Simulation summary

monoclinic Zn₂Si₂AsP₃ (space group C2, No. 5), (11-1) surface plane | r²SCAN | surface formation energy: 0.92 J m⁻²
tetragonal Nd(HCO₂)(SO₄)·H₂O (space group P4₁, No. 76), (101) surface plane | r2SCAN+rVV10 | surface formation energy: 0.64 J m⁻²
rhombohedral Zr₃NbCo₈ intermetallic (space group R3m, No. 160), (01-12) surface plane | r²SCAN | surface formation energy: 2.45 J m⁻²
Y3RuGe2 (space group Pnma), (201) surface | PBEsol | surface formation energy: 1.19 J m⁻²